r2SCAN gives InGa₄Bi intermetallic (space group P6/mmm, No. 191) (remark: doubtful) a DOS within ~0.2 eV of EF of 0.335 states/eV per atom.
r2SCAN gives ordered W₀.₅Mo₀.₅(010) (space group Cmme, No. 67) (film 4.5 angstroms in thickness) a DOS within ~0.2 eV of EF of 0.950 states/eV per atom.
optB88-vdW gives the (010) surface of ScZr2In3 (space group Cmmm) (13.3 Å film) a DOS within ~0.2 eV of EF of 1.112 states/eV per atom.
N12 gives the (110) surface of Sr₃MgIn₂ intermetallic (space group P4/mmm, No. 123) (film 5.7 angstroms in thickness) a DOS within ~0.2 eV of EF of 1.050 states/eV per atom.